the gas-phase dissociative electron attachment e⁻ + AsOI2 → AsI2 + O⁻ by PBE0-D3(BJ)//ωB97X-D3(BJ) (remark: not checked against measurements) → thermochemical threshold energy at 0 K 2.02 eV
gas-phase ion-pair formation e⁻ + MoOCl(OMe) → MoOCl⁻ + OCH3⁺ (rearranged) + e⁻ by CCSD(T)//ωB97X-D3(BJ) (remark: not checked against measurements; some of this molecule's thresholds have a large triples correction; a ground state's spin is unsure) → thermochemical threshold energy at 0 K 9.77 eV
the gas-phase ion-pair formation e⁻ + C4H2 → CHCCC⁺ + H⁻ + e⁻, parent molecule: butadiyne by CCSD(T)//ωB97X-D3(BJ) (remark: not checked against measurements) → thermochemical threshold energy at 0 K 15.12 eV
the gas-phase dissociative ionization e⁻ + tBu-amd → (CH3)2CNC(CH3)NC(CH3)3⁺ + CH3 + 2 e⁻, parent molecule: the neutral radical of the N,N'-di-tert-butylacetamidinato ligand by r²SCAN-D4//ωB97X-D3(BJ) (remark: not checked against measurements) → thermochemical threshold energy at 0 K 7.97 eV